Simulation summary

With a photovoltaic cell's simulation (drift-diffusion, with HSE06's gap and AMSET on r2SCAN's bands), we obtain for Mg₂SnGeP₄ (I4̄) (light: 450, lifetime: 1, gap: HSE06, bands: semilocal) a monochromatic cell efficiency η at 450 nm of 55.3 %, an open-circuit voltage (VOC) at a laser wavelength of 450 nm of 1.76 V, a short-circuit current per unit incident power under 450 nm laser illumination of 355 mA/W and a PV cell fill factor under monochromatic laser light at 450 nm of 88 %.

With a photovoltaic cell's simulation (drift-diffusion from r2SCAN+rVV10 and HSE06, with an input set by hand), we obtain for chalcopyrite CuAlSe2 (I-42d) (light: 450, lifetime: 1, gap: HSE06, bands: semilocal, shift: 0.34) (remark: with an input set by hand) a monochromatic cell efficiency η at 450 nm of 55.1 %, an open-circuit voltage (VOC) at a laser wavelength of 450 nm of 2.15 V, a short-circuit current per unit incident power under 450 nm laser illumination of 318 mA/W and a PV cell fill factor under monochromatic laser light at 450 nm of 81 %.

With a photovoltaic cell's simulation (drift-diffusion, with HSE06's gap and AMSET on r2SCAN's bands), we obtain for MgHgZn₂S₄ (I4̄) (light: 450, lifetime: 1, gap: HSE06, bands: semilocal) a monochromatic cell efficiency η at 450 nm of 62.4 %, an open-circuit voltage (VOC) at a laser wavelength of 450 nm of 2.14 V, a short-circuit current per unit incident power under 450 nm laser illumination of 336 mA/W and a PV cell fill factor under monochromatic laser light at 450 nm of 87 %.

With a photovoltaic cell's simulation (drift-diffusion, with HSE06's gap and AMSET on r2SCAN's bands), we obtain for LiCuAl2Te4 (I-4) (light: 450, lifetime: 1, gap: HSE06, bands: semilocal) a monochromatic cell efficiency η at 450 nm of 61.0 %, an open-circuit voltage (VOC) at a laser wavelength of 450 nm of 1.96 V, a short-circuit current per unit incident power under 450 nm laser illumination of 359 mA/W and a PV cell fill factor under monochromatic laser light at 450 nm of 87 %.

Calculations on TeS7 (P21/c) (light: 450, lifetime: 1, gap: HSE06, bands: semilocal) with a photovoltaic cell's simulation (drift-diffusion, with HSE06's gap and AMSET on r2SCAN's bands) yield a monochromatic cell efficiency η at 450 nm of 47.7 %, an open-circuit voltage (VOC) at a laser wavelength of 450 nm of 1.90 V, a short-circuit current per unit incident power under 450 nm laser illumination of 335 mA/W and a PV cell fill factor under monochromatic laser light at 450 nm of 75 %.

Calculations on chalcopyrite MgGeP₂ (light: 450, lifetime: 1, gap: HSE06, bands: semilocal) with a photovoltaic cell's simulation (drift-diffusion, with HSE06's gap and AMSET on r2SCAN's bands) yield a monochromatic cell efficiency η at 450 nm of 43.8 %, an open-circuit voltage (VOC) at a laser wavelength of 450 nm of 1.56 V, a short-circuit current per unit incident power under 450 nm laser illumination of 345 mA/W and a PV cell fill factor under monochromatic laser light at 450 nm of 81 %.

With a photovoltaic cell's simulation (drift-diffusion, with HSE06's gap and AMSET on r2SCAN's bands), we obtain for beta-PbO a monochromatic cell efficiency η at 450 nm of 0.00 %.